Calculated properties

Task: estimate the r²SCAN result for an In atom (bonded to 6 O; 3.98 Å from the defect) at an O vacancy holding one H (charge +1; as H on metal; the missing O was bonded to 1 In, 1 Ga and 2 Zn; nearest metals Ga at 1.9 Å, Zn at 2.3 Å, In at 2.5 Å, Zn at 2.6 Å and Ga at 3.2 Å) in amorphous indium gallium zinc oxide with an atomic ratio of In:Ga:Zn = 3:2:1 (remark: such values missed their lab check, which had only other elements; a learned potential made the glass; includes a lasting rearrangement of the glass; the sign means little, as η is near 1).
Answer: nuclear quadrupole interaction constant C_Q(¹¹⁵In) 169 MHz and electric field gradient asymmetry parameter 0.90